Calculations on Rb2GeClIBr2 (Immm, #71) with rSCAN (remark: doubtful: it includes the strain energy of another functional's geometry) yield an energy of mixing from Rb2GeClBr3 and Rb2GeClI3 in the Immm structure of 30.57 meV/atom.